DFT results

| Compound | Symmetry | System | Theory | Remark | Hf-177 isotropic HFCC [MHz] | ¹⁷⁷Hf anisotropic hyperfine parameter b (A∥ = a + 2b) [MHz] |
|---|---|---|---|---|---|---|
| orthorhombic HfO<sub>2</sub> | #29 | O monovacancy next to an O monovacancy (V<sub>O</sub>–V<sub>O</sub>), charge +1, spin 1/2, on the O site with 3 Hf at a mean 2.10 Å and the O site with 4 Hf at a mean 2.18 Å, about C1 symmetry, nucleus: Hf with 6 O at 2.10 to 2.21 Å, with the most spin | PBEsol on HSE06 geometries | hardly checked against measurements for such a metal; the electron may be partly the host's own; the orbital term is left out, and may be large; the isotropic part lacks core polarization | 156 | 11.0 |